DFT results

TiAl3-type Pd3In, Ti substitutional on In (Ti_In), on 1 of 8 sublattice sites
functional: r²SCAN+SOC
substitution energy: -0.34 eV

PbCdSn2Se4 (P2/m), I substituting for Se (next to 1 Cd, 2 Pb and 3 Sn), 1 in 16
functional: WC
remark: doubtful: it includes the strain energy of another functional's geometry
substitution energy: 0.71 eV